Calculated properties

GeIn (Pm-3m) | r2SCAN | atomic volume: 22 Å^3/atom
Ag₂Cu₃NiSn₂ (Pm, no. 6), -2.4% biaxial strain in the (001) plane | PBE | atomic volume: 16 Å^3/atom
Hf₂ZrNiSi₄ (Pm, no. 6), +1% uniaxial strain along [010] | PBEsol | atomic volume: 16 Å^3/atom
LiBaBi (P6̄m2, no. 187) | MACE-MPA-0 (machine-learned potential) | atomic volume: 35 Å^3/atom
SrCaTi2O6 (P4/mmm) | rigid-ion Morse (force field) | atomic volume: 12 Å^3/atom
CsRb (P4/mmm, no. 123), -2.4% biaxial strain in the (001) plane | PBE (remark: doubtful) | atomic volume: 104 Å^3/atom
SnC₃O₈ (C2, no. 5) | PBEsol | atomic volume: 9 Å^3/atom
InGaBi₂ (R3m, no. 160), +1.6% biaxial strain in the (0001) plane | LDA | atomic volume: 34 Å^3/atom